Calculated properties

- LaMnZn₂ [P4/mmm, No. 123]: DFT-PBEsol DOS within ~0.2 eV of EF 0.775 states/eV per atom, spin polarisation near the Fermi level -10.05 %, maximum spin magnetic moment on a single atom 3.328 μ_B